Relaxed structures from a DFT study of these cases:
- an O vacancy with added 2 H near the interface of monoclinic HfO2(001) on amorphous SiO2
- an O vacancy near the interface of monoclinic HfO2(001) on amorphous SiO2

They can include metastable forms and reference structures, such as a clean host or a free molecule. Learned potentials proposed many of the starting structures, and made any amorphous part.

A periodic cell (H2Hf50O177Si39, charge +1, net moment 1 μB), relaxed in r2SCAN:
268
Lattice="11.4649 0 0 0.1224 11.5557 0 0 0 26.6217" pbc="T T T"
O 10.494 1.837 0.102
O 0.535 4.083 0.052
O 2.887 8.646 0.087
O 7.941 8.843 0.117
O 3.453 11.324 0.097
O 1.182 6.733 0.211
O 6.142 4.166 0.306
O 2.781 2.299 0.513
O 9.646 5.299 0.539
O 0.593 9.31 0.511
O 7.456 0.259 0.616
O 5.47 7.016 0.749
Hf 5.684 11.407 0.675
Hf 3.559 6.784 0.935
Hf 9.999 9.019 0.974
Hf 0.781 2.238 1.219
Hf 7.753 4.499 1.24
Hf 9.125 0.793 1.397
Hf 4.72 3.194 1.384
Hf 2.409 10.099 1.547
Hf 0.133 5.587 1.582
Hf 6.825 7.998 1.68
O 1.193 0.318 1.78
O 8.305 2.694 1.811
O 3.608 4.907 1.757
O 5.852 9.737 1.896
O 10.634 7.36 2.011
O 5.47 1.452 2.369
O 10.129 10.696 2.401
O 0.911 3.777 2.546
O 7.748 6.171 2.471
O 3.289 8.356 2.566
O 10.814 1.753 2.743
O 8.615 8.674 2.732
O 6.294 4.029 2.829
O 1.667 6.275 2.834
O 3.849 10.967 2.798
O 3.537 2.855 3.235
O 10.325 5.12 3.24
O 8.136 0.561 3.283
O 1.24 9.736 3.268
O 5.884 7.584 3.499
Hf 0.213 0.004 3.648
Hf 7.139 2.297 3.682
Hf 2.621 4.625 3.695
Hf 9.493 6.973 3.713
Hf 4.835 9.354 3.751
Hf 3.975 1.059 4.03
Hf 1.77 7.938 4.121
Hf 8.667 10.309 4.092
Hf 10.858 3.359 4.151
Hf 6.318 5.695 4.174
O 1.936 0.786 4.422
O 8.852 3.04 4.514
O 4.32 5.396 4.486
O 6.655 10.03 4.469
O 11.225 7.559 4.577
O 5.862 1.323 5.042
O 1.308 3.64 5.108
O 8.218 5.932 5.13
O 10.545 10.555 5.051
O 3.641 8.251 5.16
O 11.146 1.473 5.343
O 6.595 3.788 5.393
O 2.059 6.083 5.426
O 8.948 8.391 5.392
O 4.379 10.723 5.375
O 3.591 2.054 5.915
O 1.359 8.991 5.916
O 8.277 11.318 5.925
O 10.497 4.387 5.97
O 5.954 6.604 6.065
Hf 1.591 1.74 6.281
Hf 8.478 4.066 6.341
Hf 10.851 8.622 6.341
Hf 6.289 10.952 6.306
Hf 3.925 6.365 6.378
Hf 9.9 0.424 6.696
Hf 5.316 2.754 6.712
Hf 3.104 9.652 6.741
Hf 0.777 5.066 6.78
Hf 7.69 7.36 6.803
O 8.966 2.242 7.144
O 6.733 9.14 7.131
O 2.15 11.458 7.065
O 4.363 4.537 7.152
O 11.316 6.859 7.249
O 6.206 1.053 7.668
O 1.647 3.356 7.726
O 10.865 10.288 7.652
O 8.581 5.652 7.793
O 3.985 7.966 7.767
O 0.089 1.293 7.955
O 7.013 3.632 7.995
O 2.437 5.916 8.05
O 4.781 10.51 7.985
O 9.354 8.193 8.063
O 8.805 0.08 8.521
O 1.963 9.299 8.492
O 4.278 2.437 8.563
O 11.143 4.705 8.636
O 6.67 7.028 8.708
Hf 7.891 1.869 8.883
Hf 1.071 11.106 8.867
Hf 3.32 4.214 8.969
Hf 5.647 8.805 8.998
Hf 10.233 6.512 9.065
Hf 4.668 0.582 9.271
Hf 9.38 9.848 9.349
Hf 0.145 2.891 9.357
Hf 7.102 5.204 9.425
Hf 2.488 7.577 9.434
O 2.68 0.247 9.7
O 7.383 9.534 9.748
O 9.626 2.44 9.867
O 5.11 4.873 9.862
O 0.519 7.097 9.938
O 11.262 10.095 10.215
O 6.556 0.787 10.271
O 2.017 3.125 10.318
O 4.415 7.674 10.355
O 7.327 3.263 10.531
O 8.958 5.383 10.457
O 0.43 0.981 10.558
O 2.834 5.561 10.648
O 9.668 7.896 10.781
O 4.287 1.573 11.105
O 2.166 8.821 11.11
O 8.968 10.934 11.13
O 11.254 3.852 11.273
Hf 2.275 1.269 11.489
O 6.729 6.144 11.54
Hf 6.976 10.506 11.506
Hf 9.219 3.581 11.587
Hf 4.728 5.885 11.634
Hf 0.157 8.249 11.706
Hf 6.114 2.195 11.795
Hf 4.054 9.362 11.76
Hf 10.733 11.499 11.84
Hf 1.553 4.593 12.035
Hf 8.527 6.888 12.325
O 2.997 11.061 12.346
O 5.009 3.857 12.494
O 1.499 6.875 12.575
O 7.681 8.819 12.562
O 11.039 9.821 12.731
O 9.628 1.628 12.807
O 2.539 2.892 12.846
O 7.173 0.669 12.876
O 4.102 7.651 12.945
O 7.616 3.07 13.04
O 5.422 10.521 13.033
O 9.361 4.956 13.084
H 2.433 10.684 13.057
O 0.716 0.693 13.166
O 10.536 7.05 13.189
O 3.294 5.376 13.305
H 7.36 8.814 13.473
O 4.795 1.624 13.604
Si 8.23 1.69 13.646
Si 3.987 3.125 13.559
Si 2.769 6.896 13.57
O 0.495 4.756 13.677
Si 10.618 5.565 13.96
Si 5.03 0.076 14.216
O 8.075 6.948 14.324
O 1.587 9.979 14.283
Si 0.766 11.423 14.55
O 2.369 7.527 15.01
O 3.86 11.145 15.017
O 3.841 3.484 15.081
O 10.73 11.093 15.079
O 8.177 1.655 15.266
O 6.128 0.199 15.38
O 10.401 5.357 15.548
Si 1.636 8.883 15.513
O 8.964 9.108 15.508
O 1.479 0.508 15.793
Si 8.248 7.645 15.757
O 11.549 8.697 15.897
Si 10.335 9.79 15.997
Si 6.867 1.36 16.233
Si 2.902 11.214 16.312
O 5.972 2.714 16.406
O 6.785 7.854 16.388
Si 4.599 3.593 16.494
O 4.794 5.177 16.73
O 2.461 9.678 16.67
O 9.059 6.906 16.97
Si 10.277 5.849 17.086
O 3.479 0.394 17.546
O 0.181 6.577 17.544
O 10.212 10.294 17.504
O 3.546 3.034 17.572
O 4.594 7.717 17.638
O 7.194 0.772 17.696
Si 6.109 8.309 17.775
Si 4.226 6.152 17.906
O 6.351 9.894 17.858
O 2.644 6.002 18.095
O 10.029 4.699 18.234
Si 3.111 1.733 18.407
O 1.534 1.706 18.709
Si 7.037 11.078 18.724
Si 1.23 6.381 18.758
Si 10.073 10.588 19.078
O 5.011 5.646 19.222
O 6.686 7.675 19.163
O 10.765 0.378 19.418
O 8.478 10.705 19.385
O 1.36 7.737 19.606
O 4.008 1.75 19.727
Si 10.736 4.391 19.7
O 0.681 5.194 19.709
Si 0.403 1.471 19.854
O 10.766 9.388 19.919
O 5.939 11.368 19.868
O 11.04 2.841 19.987
Si 6.17 6.415 20.041
O 7.413 5.442 20.322
Si 0.751 8.925 20.493
O 1.836 10.14 20.455
Si 4.842 0.783 20.711
O 9.827 4.874 20.95
O 1.189 1.007 21.214
O 5.884 1.691 21.531
O 5.478 6.807 21.464
O 3.691 -0.001 21.576
Si 8.352 5.013 21.568
Si 2.207 11.245 21.6
O 5.244 4.178 21.972
O 0.573 8.475 22.042
O 7.776 3.592 22.16
Si 6.275 2.994 22.382
Si 5.044 5.684 22.551
O 8.306 6.191 22.705
O 1.719 10.608 23.031
O 3.55 5.812 23.088
Si 0.753 9.324 23.408
O 6.004 5.817 23.848
O 6.074 2.482 23.915
O 10.778 9.796 23.949
Si 7.392 6.594 24.001
O 10.135 0.69 24.326
O 7.11 8.157 24.265
O 11.244 2.978 24.413
O 1.706 4.688 24.358
Si 3.22 5.173 24.55
O 8.281 10.403 24.499
O 3.539 1.425 24.588
O 1.341 8.392 24.592
O 10.702 5.493 24.76
Si 9.812 10.755 24.799
Si 4.814 2.431 24.903
O 4.136 3.886 24.936
Si 0.332 4.355 25.062
Si 11.095 1.604 25.202
O 8.136 6.015 25.328
Si 7.274 9.408 25.297
O 1.13 1.062 25.672
O 3.458 6.227 25.696
O 5.941 10.194 25.719
Si 9.683 6.208 25.783
Si 2.763 1.091 25.977
O 10.139 7.719 26.01
Si 1.386 8.214 26.191
O 5.219 1.829 26.376
O 9.978 10.762 26.42

A periodic cell (H2Hf50O177Si39, charge +1, net moment 1 μB), relaxed in r2SCAN:
268
Lattice="11.4649 0 0 0.1224 11.5557 0 0 0 26.6217" pbc="T T T"
O 10.478 1.846 0.107
O 0.524 4.089 0.055
O 2.872 8.652 0.091
O 7.927 8.844 0.122
O 3.435 11.329 0.095
O 1.171 6.738 0.214
O 6.132 4.17 0.311
O 2.768 2.303 0.518
O 9.631 5.304 0.541
O 0.578 9.314 0.515
O 7.44 0.261 0.63
Hf 5.668 11.409 0.674
O 5.46 7.014 0.759
Hf 3.547 6.789 0.932
Hf 9.985 9.023 0.978
Hf 0.767 2.244 1.221
Hf 7.741 4.504 1.247
Hf 9.113 0.797 1.403
Hf 4.706 3.2 1.384
Hf 2.392 10.106 1.547
Hf 0.118 5.592 1.583
Hf 6.813 8.002 1.686
O 1.172 0.32 1.78
O 8.292 2.699 1.818
O 3.593 4.914 1.757
O 5.833 9.736 1.894
O 10.618 7.363 2.017
O 5.457 1.46 2.372
O 10.117 10.7 2.414
O 0.896 3.784 2.549
O 7.737 6.176 2.481
O 3.275 8.36 2.57
O 10.8 1.759 2.746
O 8.601 8.68 2.739
O 6.282 4.039 2.836
O 1.651 6.281 2.837
O 3.836 10.975 2.79
O 3.526 2.866 3.234
O 10.309 5.124 3.244
O 8.129 0.569 3.294
O 1.23 9.743 3.276
O 5.876 7.591 3.512
Hf 0.198 0.01 3.652
Hf 7.129 2.305 3.686
Hf 2.607 4.632 3.694
Hf 9.475 6.975 3.718
Hf 4.818 9.358 3.747
Hf 3.961 1.068 4.024
Hf 1.759 7.942 4.122
Hf 8.655 10.314 4.101
Hf 10.84 3.364 4.154
Hf 6.308 5.7 4.186
O 1.92 0.806 4.407
O 8.838 3.048 4.524
O 4.308 5.405 4.49
O 6.639 10.045 4.459
O 11.21 7.563 4.579
O 5.851 1.328 5.044
O 1.292 3.644 5.107
O 8.206 5.939 5.143
O 10.537 10.554 5.07
O 3.628 8.255 5.166
O 11.126 1.472 5.346
O 6.587 3.797 5.399
O 2.044 6.085 5.426
O 8.93 8.397 5.402
O 4.355 10.732 5.36
O 3.582 2.06 5.908
O 1.345 8.988 5.919
O 8.264 11.314 5.939
O 10.485 4.388 5.978
O 5.943 6.602 6.092
Hf 1.577 1.755 6.274
Hf 10.841 8.619 6.336
Hf 6.259 10.965 6.288
Hf 8.466 4.077 6.352
Hf 3.906 6.362 6.38
Hf 9.89 0.419 6.709
Hf 5.306 2.762 6.712
Hf 3.083 9.665 6.737
Hf 0.77 5.063 6.787
Hf 7.668 7.383 6.821
O 2.126 11.461 7.031
O 4.355 4.544 7.146
O 6.68 9.145 7.118
O 8.959 2.235 7.151
O 11.302 6.855 7.247
O 6.213 1.054 7.679
O 1.643 3.357 7.723
O 10.869 10.283 7.682
O 8.557 5.668 7.807
O 3.978 7.974 7.777
O 0.08 1.297 7.953
O 7.014 3.638 8.007
O 4.767 10.543 7.973
O 2.432 5.926 8.055
O 9.357 8.204 8.064
O 8.781 0.039 8.549
O 4.271 2.451 8.533
O 1.966 9.317 8.494
O 11.137 4.7 8.638
O 6.698 7.092 8.773
Hf 7.905 1.885 8.89
Hf 1.108 11.141 8.864
Hf 3.313 4.228 8.985
Hf 5.523 8.791 8.99
H 7.407 10.572 9.039
Hf 10.238 6.497 9.062
Hf 4.663 0.63 9.274
Hf 0.173 2.885 9.376
Hf 9.549 9.799 9.374
Hf 7.088 5.226 9.452
Hf 2.492 7.594 9.469
O 2.687 0.323 9.637
O 7.354 9.756 9.583
O 9.635 2.426 9.874
O 5.107 4.867 9.872
O 0.501 7.114 9.949
O 11.337 10.112 10.238
O 6.572 0.769 10.285
O 2.022 3.166 10.312
O 4.431 7.614 10.382
O 7.341 3.266 10.533
O 8.97 5.4 10.474
O 0.447 0.987 10.563
O 2.827 5.576 10.66
O 9.644 7.951 10.753
O 4.327 1.663 11.063
O 2.135 8.798 11.132
O 8.996 10.882 11.139
O 11.254 3.855 11.273
Hf 2.32 1.196 11.54
O 6.734 6.1 11.548
Hf 9.238 3.577 11.592
Hf 7.023 10.573 11.593
Hf 4.713 5.903 11.657
Hf 0.185 8.24 11.747
Hf 6.122 2.226 11.807
Hf 3.974 9.443 11.786
Hf 10.767 11.518 11.867
Hf 1.576 4.569 12.043
Hf 8.54 6.861 12.308
O 3.131 11.125 12.263
O 7.573 8.757 12.445
O 5.023 3.841 12.541
O 1.494 6.867 12.62
O 11.016 9.812 12.73
O 9.649 1.637 12.814
O 7.21 0.69 12.879
O 2.547 2.871 12.851
O 4.082 7.666 12.959
O 0.752 0.632 13.137
O 7.635 3.082 13.055
O 9.362 4.945 13.094
O 5.51 10.491 13.07
O 10.531 7.027 13.169
O 3.302 5.371 13.302
H 7.097 8.663 13.285
O 4.776 1.569 13.608
Si 3.99 3.079 13.574
Si 2.778 6.887 13.602
Si 8.258 1.713 13.668
O 0.493 4.724 13.674
Si 10.629 5.547 13.959
Si 5.039 0.029 14.243
O 8.059 6.978 14.287
O 1.635 9.831 14.267
Si 0.88 11.293 14.48
O 3.842 3.455 15.09
O 2.38 7.43 15.077
O 3.953 10.978 15.076
O 10.83 11.042 15.058
O 8.207 1.671 15.284
O 6.162 0.224 15.376
O 10.414 5.363 15.547
Si 1.644 8.805 15.538
O 8.989 9.117 15.482
O 1.579 0.436 15.707
Si 8.249 7.671 15.727
O 11.549 8.632 15.915
Si 10.376 9.771 15.98
Si 6.887 1.372 16.244
Si 2.94 11.125 16.318
O 5.991 2.724 16.414
O 6.787 7.882 16.362
Si 4.6 3.575 16.501
O 4.78 5.161 16.731
O 2.442 9.616 16.707
O 9.046 6.908 16.938
Si 10.267 5.858 17.084
O 10.225 10.295 17.482
O 3.485 0.345 17.552
O 3.553 2.996 17.571
O 0.166 6.579 17.568
O 4.596 7.705 17.619
O 7.198 0.775 17.708
Si 6.106 8.309 17.755
Si 4.216 6.146 17.899
O 6.331 9.897 17.856
O 2.636 5.996 18.098
O 10.012 4.704 18.229
Si 3.107 1.69 18.394
O 1.527 1.669 18.688
Si 7.036 11.069 18.723
Si 1.224 6.369 18.769
O 6.686 7.669 19.142
Si 10.075 10.568 19.057
O 5.003 5.646 19.219
O 10.757 0.359 19.423
O 8.479 10.676 19.365
O 1.366 7.714 19.634
O 3.993 1.718 19.724
Si 10.726 4.379 19.689
O 0.674 5.175 19.709
Si 0.398 1.454 19.838
O 10.767 9.364 19.895
O 5.951 11.36 19.881
O 11.034 2.826 19.959
Si 6.165 6.416 20.029
O 7.407 5.443 20.317
Si 0.745 8.914 20.493
O 1.83 10.13 20.459
Si 4.836 0.767 20.712
O 9.818 4.852 20.946
O 1.189 1.003 21.202
O 5.865 1.691 21.533
O 5.474 6.81 21.454
Si 8.344 5.008 21.562
Si 2.201 11.24 21.597
O 3.81 11.538 21.582
O 5.23 4.181 21.968
O 0.549 8.481 22.048
O 7.761 3.591 22.158
Si 6.259 2.995 22.378
Si 5.037 5.69 22.541
O 8.302 6.187 22.701
O 1.707 10.612 23.032
O 3.543 5.817 23.086
Si 0.739 9.331 23.41
O 5.995 5.823 23.84
O 6.059 2.488 23.914
Si 7.386 6.595 23.993
O 10.768 9.806 23.963
O 10.116 0.699 24.334
O 7.106 8.159 24.264
O 11.231 2.987 24.416
O 1.698 4.695 24.361
Si 3.214 5.182 24.548
O 8.27 10.409 24.508
O 3.522 1.435 24.59
O 1.327 8.397 24.595
O 10.695 5.503 24.765
Si 9.798 10.764 24.808
Si 4.8 2.437 24.903
O 4.127 3.894 24.944
Si 0.324 4.363 25.064
Si 11.079 1.615 25.206
O 8.126 6.017 25.324
Si 7.263 9.408 25.299
O 1.113 1.073 25.678
O 3.45 6.238 25.693
O 5.93 10.195 25.722
Si 9.67 6.213 25.785
Si 2.748 1.099 25.978
O 10.126 7.723 26.017
Si 1.372 8.219 26.193
O 5.205 1.833 26.377
O 9.963 10.771 26.431

A periodic cell (H2Hf50O177Si39, charge +1, net moment 1 μB), relaxed in r2SCAN:
268
Lattice="11.4649 0 0 0.1224 11.5557 0 0 0 26.6217" pbc="T T T"
O 0.523 4.088 0.047
O 10.483 1.843 0.102
O 2.873 8.65 0.083
O 7.927 8.845 0.113
O 3.438 11.329 0.087
O 1.168 6.737 0.203
O 6.137 4.17 0.305
O 2.77 2.304 0.507
O 9.629 5.303 0.528
O 0.578 9.314 0.505
O 7.44 0.26 0.624
O 5.458 7.015 0.747
Hf 5.667 11.409 0.677
Hf 3.547 6.787 0.928
Hf 9.987 9.02 0.97
Hf 0.771 2.24 1.215
Hf 7.747 4.498 1.24
Hf 9.115 0.791 1.396
Hf 4.71 3.198 1.379
Hf 2.396 10.104 1.539
Hf 0.119 5.589 1.575
Hf 6.814 7.996 1.676
O 1.179 0.319 1.774
O 8.296 2.693 1.812
O 3.599 4.911 1.751
O 5.838 9.731 1.888
O 10.619 7.359 2.006
O 5.46 1.456 2.365
O 10.12 10.695 2.404
O 0.898 3.78 2.541
O 7.739 6.17 2.47
O 3.279 8.356 2.561
O 10.805 1.752 2.742
O 8.604 8.674 2.727
O 6.285 4.03 2.829
O 1.656 6.275 2.825
O 3.842 10.969 2.781
O 3.521 2.856 3.219
O 10.309 5.117 3.232
O 8.13 0.562 3.284
O 1.231 9.736 3.261
O 5.876 7.581 3.502
Hf 0.203 0.003 3.646
Hf 7.133 2.298 3.68
Hf 2.607 4.623 3.687
Hf 9.477 6.969 3.708
Hf 4.823 9.35 3.742
Hf 3.965 1.062 4.016
Hf 10.844 3.358 4.148
Hf 1.764 7.937 4.111
Hf 8.658 10.307 4.09
Hf 6.311 5.692 4.177
O 1.926 0.786 4.41
O 8.843 3.037 4.517
O 4.311 5.387 4.486
O 6.644 10.035 4.451
O 11.216 7.554 4.567
O 5.853 1.319 5.035
O 1.296 3.635 5.101
O 8.208 5.93 5.13
O 10.539 10.549 5.057
O 3.632 8.244 5.157
O 11.136 1.466 5.343
O 6.591 3.785 5.393
O 2.047 6.076 5.418
O 8.934 8.388 5.384
O 4.361 10.723 5.357
O 3.585 2.063 5.889
O 1.349 8.997 5.898
O 8.268 11.307 5.926
O 10.488 4.385 5.967
O 5.944 6.588 6.081
Hf 1.585 1.747 6.271
Hf 8.47 4.067 6.347
Hf 10.846 8.608 6.322
Hf 6.266 10.953 6.284
Hf 3.911 6.34 6.372
Hf 9.894 0.412 6.7
Hf 5.312 2.745 6.705
Hf 3.089 9.653 6.728
Hf 0.771 5.053 6.783
Hf 7.671 7.372 6.807
O 8.975 2.232 7.147
O 6.674 9.129 7.107
O 2.161 11.465 7.051
O 4.365 4.527 7.151
O 11.311 6.847 7.236
O 6.217 1.043 7.668
O 1.646 3.347 7.72
O 10.878 10.274 7.664
O 8.557 5.66 7.79
O 3.983 7.959 7.762
O 0.092 1.28 7.956
O 7.018 3.622 8.003
O 2.443 5.91 8.048
O 9.357 8.195 8.032
O 4.776 10.532 7.978
O 8.786 0.033 8.522
O 4.246 2.41 8.514
O 1.95 9.29 8.464
O 11.143 4.685 8.633
O 6.694 7.077 8.762
Hf 7.921 1.875 8.892
Hf 1.123 11.123 8.861
Hf 3.311 4.202 8.983
Hf 5.516 8.77 8.982
Hf 10.236 6.49 9.055
H 7.377 10.592 9.059
Hf 4.688 0.62 9.277
Hf 9.551 9.788 9.339
Hf 0.171 2.871 9.38
Hf 7.091 5.212 9.443
Hf 2.498 7.578 9.443
O 7.352 9.758 9.57
O 2.723 0.215 9.707
O 9.643 2.402 9.889
O 5.103 4.835 9.87
O 0.516 7.09 9.929
O 11.335 10.107 10.214
O 6.582 0.778 10.265
O 2.027 3.124 10.319
O 8.97 5.381 10.438
O 4.442 7.565 10.384
O 7.342 3.263 10.533
O 0.482 0.968 10.564
O 2.816 5.545 10.656
O 9.67 7.951 10.697
O 4.333 1.682 11.051
O 2.102 8.82 11.101
O 9.012 10.912 11.089
O 11.254 3.845 11.272
O 6.726 6.059 11.54
Hf 2.354 1.166 11.552
Hf 9.226 3.613 11.591
Hf 4.711 5.877 11.643
Hf 7.11 10.473 11.625
Hf 0.138 8.214 11.717
Hf 3.896 9.406 11.726
Hf 6.143 2.195 11.787
Hf 10.777 11.514 11.845
Hf 1.564 4.556 12.045
Hf 8.427 6.977 12.344
O 7.512 8.735 12.299
O 3.338 11.16 12.351
O 5.039 3.819 12.541
O 1.484 6.873 12.6
O 11.017 9.806 12.708
O 9.655 1.574 12.836
O 7.191 0.619 12.905
O 2.551 2.86 12.861
O 7.635 3.02 13.048
O 4.056 7.687 12.957
O 0.809 0.591 13.113
O 9.343 4.909 13.115
O 10.484 7.029 13.131
O 3.3 5.371 13.301
O 5.574 10.333 13.375
O 4.768 1.542 13.612
Si 3.997 3.085 13.567
Si 2.76 6.887 13.591
Si 8.259 1.657 13.668
O 0.479 4.755 13.668
Si 10.594 5.56 13.943
H 5.95 9.61 13.91
O 8.058 6.958 14.32
O 1.642 9.832 14.276
Si 4.974 0.092 14.376
Si 0.87 11.283 14.475
O 10.808 11.041 15.02
O 3.887 3.439 15.09
O 2.358 7.424 15.072
O 3.904 11.003 15.178
O 8.208 1.646 15.29
O 6.106 0.289 15.479
O 10.41 5.413 15.543
Si 1.61 8.79 15.534
O 8.95 9.147 15.477
O 1.516 0.431 15.738
Si 8.226 7.694 15.732
O 11.505 8.626 15.872
Si 10.349 9.782 15.957
Si 6.912 1.429 16.293
O 6.047 2.801 16.447
O 6.758 7.924 16.355
Si 2.851 11.122 16.396
Si 4.626 3.607 16.507
O 4.761 5.198 16.72
O 2.368 9.6 16.738
O 9.023 6.943 16.952
Si 10.25 5.894 17.08
O 10.227 10.311 17.461
O 3.389 0.331 17.635
O 3.587 2.991 17.562
O 0.143 6.62 17.58
O 4.58 7.745 17.623
O 7.217 0.823 17.752
Si 6.094 8.345 17.762
Si 4.2 6.182 17.891
O 6.339 9.932 17.862
O 2.62 6.021 18.081
O 10.001 4.728 18.218
Si 3.095 1.729 18.426
O 1.517 1.783 18.718
Si 7.046 11.096 18.742
Si 1.212 6.386 18.767
Si 10.087 10.587 19.039
O 6.672 7.695 19.143
O 4.988 5.674 19.206
O 10.775 0.379 19.389
O 8.493 10.693 19.366
O 1.371 7.721 19.643
O 4 1.752 19.741
Si 10.708 4.401 19.681
O 0.668 5.177 19.692
Si 0.382 1.494 19.845
O 10.778 9.384 19.877
O 5.952 11.377 19.893
O 10.984 2.844 19.977
Si 6.151 6.436 20.025
O 7.391 5.46 20.307
Si 0.749 8.93 20.489
O 1.833 10.146 20.456
Si 4.836 0.788 20.724
O 9.808 4.899 20.932
O 1.174 1.019 21.2
O 5.459 6.824 21.45
O 5.872 1.702 21.544
O 3.679 0.005 21.583
Si 8.335 5.035 21.552
Si 2.193 11.258 21.596
O 5.231 4.193 21.963
O 0.544 8.498 22.041
O 7.763 3.613 22.15
Si 6.265 3.013 22.381
Si 5.029 5.7 22.538
O 8.289 6.213 22.688
O 1.697 10.627 23.029
O 3.536 5.82 23.081
Si 0.735 9.341 23.407
O 5.99 5.834 23.835
O 6.069 2.507 23.917
Si 7.379 6.61 23.988
O 10.762 9.807 23.959
O 10.116 0.701 24.328
O 7.095 8.171 24.258
O 11.229 2.987 24.409
O 1.696 4.691 24.353
Si 3.21 5.182 24.543
O 8.264 10.417 24.503
O 3.531 1.437 24.582
O 1.329 8.404 24.585
O 10.694 5.502 24.754
Si 9.794 10.767 24.804
Si 4.806 2.442 24.901
O 4.126 3.897 24.939
Si 0.321 4.362 25.057
Si 11.081 1.614 25.199
O 8.125 6.025 25.31
Si 7.258 9.416 25.296
O 1.117 1.072 25.666
O 3.445 6.238 25.687
O 5.925 10.201 25.719
Si 9.669 6.214 25.773
Si 2.752 1.099 25.968
O 10.126 7.724 26.006
Si 1.372 8.219 26.184
O 5.209 1.835 26.373
O 9.961 10.771 26.425
